Calculated properties

r²SCAN+U gives KLiMnO2 (space group C2/m, #12) an effective hole mass parallel to b of 4.4 mₑ, an effective hole mass 2° away from the [10−1] direction of 11 mₑ and an effective hole mass 21° away from the [101] direction of 44 mₑ.